Calculated properties

- gas-phase ion-pair formation e⁻ + Zr(OEt)3 → Zr(OEt)2⁺ + OEt⁻ + e⁻: ωB97M-V//ωB97X-D3(BJ) (remark: not checked against measurements) thermochemical threshold at 0 K 9.20 eV
- deposition of Mo(s) from MoBr4(g) and 4/3 SiH3CH3(g), releasing 4/3 SiBr3CH3(g) and 2 H2(g): RPBE//rev-vdW-DF2 (remark: this method missed its lab check, putting depositions too far uphill) reaction energy (electronic) -1.87 eV, thermodynamic driving force as ΔG of reaction at 200 °C, each gas at 1 bar -2.20 eV, thermodynamic driving force as ΔG of reaction at 300 °C, each gas at 1 bar -2.26 eV, thermodynamic driving force as ΔG of reaction at 400 °C, each gas at 1 bar -2.32 eV